NaVTeO6 (space group #143) / r²SCAN, for one domain at 0 K / size of the longitudinal piezoelectric coefficient d along c 0.3 pC/N